First-principles data

* gaseous S(NEtMe)2, name: bis(ethylmethylamido)sulfur: ωB97X-D3(BJ) r(S-N) (center to ligand) 1.670 angstrom, nitrogen–sulfur–nitrogen angle 111 degrees